DFT results

- ZrTa11Si24 (C2), (010) surface: r2SCAN surface energy γ 2.38 J/m2